Computed values

Calculations on Ca-doped monoclinic Hf0.5Zr0.5O2 (P21/c) with Ca on 3.12% of cation sites and charge-compensating vacancies on 1.56% of O sites (+2% biaxial strain relative to the polar phase's (001) plane, lowest-energy orientation for this phase, one Zr16Hf15CaO63 SQS cell) with r²SCAN+rVV10 (remark: not checked against measurements) yield an energy relative to the polar Pca21 film of -63.5 meV per formula unit.
With PBEsol, we obtain for antipolar orthorhombic (Pbca) HfO2 with Al on 6.25% of the cation sites and compensating vacancies on 1.56% of the O sites (clamped to the polar phase's (001) plane at -2% biaxial strain, in its own lowest orientation, one quasi-random Hf30Al2O63 cell) (remark: not checked against measurements) an energy relative to the polar Pca21 film of -22.2 meV per formula unit.
Calculations on polar orthorhombic (Pca21) ZrO2 with Sr on 3.12% of the cation sites and compensating vacancies on 1.56% of the O sites (clamped to the polar phase's (111) plane at +2% biaxial strain, in its own lowest orientation, one quasi-random Zr31SrO63 cell) with HSE06 on r²SCAN+rVV10 geometries (remark: not checked against measurements) yield an energy relative to the polar Pca21 film of 0.0 meV per formula unit.
Calculations on antipolar o-Hf0.5Zr0.5O2 (Pbca) with 6.25% La cation substitution compensated by 1.56% vacancies on the O sublattice (0% biaxial strain relative to the polar phase's (001) plane, lowest-energy orientation for this phase, one Hf15Zr15La2O63 SQS cell) with HSE06 on r²SCAN+rVV10 geometries (remark: not checked against measurements) yield an energy relative to the polar Pca21 film of -3.0 meV per formula unit.